DFT results

According to r2SCAN+rVV10, Bi7As9O23 (P1) has a calculated band gap of 2.24 eV.
At the HSE06 level, orthorhombic MgN3RbW (Cmcm) shows a calculated band gap of 1.62 eV.
According to HSE06, triclinic Bi12FO27PdTa3 (P1) has a calculated band gap of 1.88 eV.
At the HSE06 level, orthorhombic KLaNb4O12 (Pmc21) shows a calculated band gap of 4.26 eV.
At the HSE06 level, tetragonal LiMg2S8TlZn4 (P-4) shows a calculated band gap of 2.63 eV.
According to r2SCAN+rVV10, trigonal CHf2I2 (P-3m1) has a calculated band gap of 0.00 eV.
According to HSE06, Gd2Zr2O7 (Ama2) has a calculated band gap of 5.22 eV.
At the HSE06 level, monoclinic Cu7Pd24S14Tl (Cm) shows a calculated band gap of 0.00 eV.
At the HSE06 level, monoclinic CaO8P2Th (P21) shows a calculated band gap of 6.47 eV.
According to r2SCAN, Ba2Sc4Os2SnGe (P4/nmm) has a calculated band gap of 0.00 eV.
According to HSE06, kyawthuite (BiO4Sb) has a calculated band gap of 4.29 eV.
At the HSE06 level, cubic Cs2O12PbW3 (P213) shows a calculated band gap of 3.89 eV.